α-cristobalite SiO2(101) with 4.9 single silanols per nm², reaction O-Sc(C5H5)2* + O3 → O-Sc(C5H5)(C5H5O3)* (oxidant's insertion; following O-H* + ScCp3 → O-Sc(C5H5)2* + CpH; the grafted Sc is bonded to one O and one OH of the surface), 1.63 nm² cell
functional: r2SCAN+rVV10
remark: not checked against measurements
adsorption energy before reaction (negative if bound): -0.66 eV
reaction energy (from the separated reactants to the product): -1.24 eV
reaction energy (from the separated reactants to the product, at the best site found): -1.34 eV